Computed values

At the optB88-vdW//rev-vdW-DF2 level, splitting of chemisorbed HCl into chlorine and hydrogen adatoms on Mo(110) pre-covered by chlorine at 5.3 atoms/nm² (surface cell area 1.12 nm²) (remark: the same calculation in rev-vdW-DF2 missed its lab check on clean surfaces' barriers; any barrier to entering the layer is left out; the saddle is mainly another motion than the bond's breaking) shows an apparent activation energy relative to the gas-phase reactant of -0.11 eV.